Calculated properties

r2SCAN gives Ba4Ce2BiNbO12 (R-3) a total magnetic moment per atom of 0.00 μ_B/atom.
r2SCAN+rVV10 predicts that hexagonal RbYO₂ (P6₃/mmc) has a total magnetic moment per atom of 0.00 μ_B/atom.
PBEsol predicts that tetragonal Mo₂TcSi (P4₂/n) has a total magnetic moment per atom of 0.00 μ_B/atom.
r2SCAN+rVV10 gives CsCd2F5·2H2O (Immm) a total magnetic moment per atom of 0.00 μ_B/atom.
HSEsol predicts that trigonal HgMo₂Te₄ (P3̄m1) has a total magnetic moment per atom of 0.00 μ_B/atom.
r2SCAN+U+rVV10 predicts that tetragonal Cu₄WO₅ (I4̄) has a total magnetic moment per atom of 0.00 μ_B/atom.
r2SCAN+rVV10 predicts that cubic CaHg₂In (Fm3̄m) has a total magnetic moment per atom of 0.00 μ_B/atom.
r2SCAN+rVV10 gives rhombohedral TiS (R3m) (remark: the magnetic order is undecided) a total magnetic moment per atom of 0.00 μ_B/atom.